First-principles data

We ran r²SCAN+D3(BJ) on monoclinic Hg1 In2 Se2 Te2 (#3) and found that its hole conductivity effective mass (directional harmonic mean) is 0.226 m₀ and its mixing enthalpy with respect to P-42m HgIn2Se4 and P-42m HgIn2Te4 is 7.558 meV atom⁻¹. When AuLiCuPSe4 (I-4) is calculated with GGA-PBEsol, the hole conductivity effective mass (directional harmonic mean) is 0.215 m₀ and the highest Γ-point phonon frequency of the simulation cell is 378.4 cm^-1. When hexagonal Br2 I1 Tl1 (#194) is calculated with r²SCAN, the hole conductivity effective mass (directional harmonic mean) is 1.807 m₀. We ran r²SCAN on trigonal Ba1 O6 Se1 W1 (#143) and found that its hole conductivity effective mass (directional harmonic mean) is 9.064 m₀, its polycrystalline shear modulus in the Voigt-Reuss-Hill approximation is 17.43 GPa, its VRH-averaged elastic modulus E is 46.76 GPa, its elastic stiffness coefficient c11 is 86.22 GPa and its elastic stiffness coefficient c12 is 60.59 GPa.